First-principles data

Within DFT (PBEsol), C substituting for P (6-fold site) in TiCo6P4 (P-6m2) (1 in 12) is found to have a density of states within about 0.4 eV of the Fermi level of 0.765 states/eV per atom.
Ta3Mo2 (I4/mmm) was studied in HSE06 hybrid DFT, where its density of states within about 0.4 eV of the Fermi level equals 0.735 states/eV per atom.
Within DFT (PBEsol), a neutral Ti interstitial (Ti_i) in ordered Hf0.5Ti1.5Ga (Pmc21) (24-atom cell) is found to have a density of states within about 0.4 eV of the Fermi level of 1.092 states/eV per atom.
A Nb dopant on a Ta site (NbTa) in Cu2Pt9Ta (P4/mmm) (1 in 4) was studied in r2SCAN meta-GGA, where its density of states within about 0.4 eV of the Fermi level equals 0.827 states/eV per atom.
Within LAK, a Mg dopant on an Al site (MgAl) in B2 AlIr (Pm-3m) (1 in 16) is found to have a density of states within about 0.4 eV of the Fermi level of 0.172 states/eV per atom.
Within r²SCAN+SOC, Ag substituting for In in TiAuIn2 (P4/mmm) (1 in 16) is found to have a density of states within about 0.4 eV of the Fermi level of 0.560 states/eV per atom.
Ir2LaO6 (P-31m) was studied in r2SCAN meta-GGA, where its density of states within about 0.4 eV of the Fermi level equals 0.439 states/eV per atom, its spin polarisation near the Fermi level equals -41.70 % and its largest spin moment on one atom equals 0.883 μB.
A neutral In vacancy (VIn) in InScTe2 (R3m) (28-atom cell) was studied in r2SCAN meta-GGA, where its density of states within about 0.4 eV of the Fermi level equals 0.154 states/eV per atom.
Al2GaCuRh2Hf3 (Cm) was studied in r²SCAN+SOC (remark: doubtful: the average over energy may be far from the value at the Fermi level itself, and can even change the other way), where its density of states within about 0.4 eV of the Fermi level equals 0.334 states/eV per atom.
Within r²SCAN+SOC, a neutral Y vacancy (VY) (4-fold site) in InIr4Y5 (P4/mmm) (40-atom cell) is found to have a density of states within about 0.4 eV of the Fermi level of 0.447 states/eV per atom.
Within r2SCAN meta-GGA, a Fe dopant on an Ir site (FeIr) (next to 6 Hf, 4 Ir and 2 Mg) in Ir6Hf5Mg (C2/m) (1 in 12) is found to have a density of states within about 0.4 eV of the Fermi level of 0.504 states/eV per atom.
A neutral Fe antisite on the vanadium site (Fe_V) (site 1 of 2) in GaFeV2 (Ama2) (32-atom cell) was studied in HSE06 hybrid DFT, where its density of states within about 0.4 eV of the Fermi level equals 0.458 states/eV per atom.
Within PBEsol+SOC, a neutral Mn vacancy in YMn2Al2C (P4/mmm) (24-atom cell) is found to have a density of states within about 0.4 eV of the Fermi level of 0.595 states/eV per atom, a net spin moment of the cell of 7.724 μB, a largest spin moment on one atom of 1.898 μB and a largest orbital moment on one atom, in size of 0.027 μB.
A neutral Zr-on-Ag antisite in Zr2AuAg (P4mm) (32-atom cell) was studied in r2SCAN meta-GGA, where its density of states within about 0.4 eV of the Fermi level equals 0.641 states/eV per atom.
Within OFR2, a neutral La vacancy in CsCl-type LaIn (Pm-3m) (32-atom cell) is found to have a density of states within about 0.4 eV of the Fermi level of 0.724 states/eV per atom.
Within r2SCAN meta-GGA, a Hf dopant on a Ca site (HfCa) in YCa6Se8 (I4/mmm) (1 in 12) is found to have a density of states within about 0.4 eV of the Fermi level of 0.001 states/eV per atom.
A Hf dopant on an Y site (HfY) (site 2 of 2) in Y3GeTe2 (C2/m) (1 in 18) was studied in HSEsol, where its density of states within about 0.4 eV of the Fermi level equals 0.302 states/eV per atom.
Within r2SCAN meta-GGA, Zn8IrMg3 (Cm) is found to have a density of states within about 0.4 eV of the Fermi level of 0.211 states/eV per atom.
Within MGGAC, a Si dopant on a Se site (SiSe) (site 2 of 4) in 4Hc-tantalum diselenide (P63mc) (3.12% Si) (remark: doubtful: the cells may differ in a second way, such as a distortion that only some of them made, so their differences needn't come from the stated change) is found to have a density of states within about 0.4 eV of the Fermi level of 0.551 states/eV per atom.
Within OFR2, a neutral Sb vacancy (VSb) in a sheet of Cu2Sb2Se5 (36-atom cell) is found to have a density of states within about 0.4 eV of the Fermi level of 0.474 states/eV per atom.
W2P3 (C2/m) was studied in HSE06 hybrid DFT, where its density of states within about 0.4 eV of the Fermi level equals 0.245 states/eV per atom.
Within r2SCAN meta-GGA, a neutral Fe antisite on the Ge site (FeGe) (site 2 of 3) in Fe6MgGe6 (P6/mmm) (39-atom cell) is found to have a density of states within about 0.4 eV of the Fermi level of 0.453 states/eV per atom, a spin polarisation near the Fermi level of -19.78 %, a net spin moment of the cell of 43.74 μB and a largest spin moment on one atom of 3.171 μB.
Within DFT (PBEsol), Si substituting for As in SrIr2As2 (I4/mmm) (1 in 10) is found to have a density of states within about 0.4 eV of the Fermi level of 0.408 states/eV per atom.
Within mBEEF, the neutral O interstitial (O_i) in Nb5ZrN6 (R32) (48-atom cell) is found to have a density of states within about 0.4 eV of the Fermi level of 0.283 states/eV per atom.